With HISS, we obtain for Hf substituting for Si near the interface of orthorhombic-phase Hf0.5Zr0.5O2(100) on amorphous SiO2 (within a-SiO2, 1.2 Å beyond interface 2, first shell of 4 O) (remark: one site in one model; its rebonding leaves an atom further out short of a bond; involves a charge at which the stack's own anions bond to each other; the same calculation in HSE06 missed its lab check) an ε(+2/0) above the valence band of orthorhombic-phase Hf0.5Zr0.5O2 of 1.66 eV.
With r2SCAN, we obtain for a near-interface O vacancy complexed with 2 F atoms at o-Hf0.5Zr0.5O2(100)/a-Al2O3 (a-Al2O3 side of interface 1, d = 0.0 Å) (remark: one site in one model; one charge is only metastable; the glass itself may hold the carrier; the same calculation in HSE06 missed its lab check) an ε(0/-1) above the valence band of orthorhombic-phase Hf0.5Zr0.5O2 of 4.55 eV, an ε(0/-2) above the valence band of orthorhombic-phase Hf0.5Zr0.5O2 of 4.52 eV and an ε(-1/-2) above the valence band of orthorhombic-phase Hf0.5Zr0.5O2 of 4.50 eV.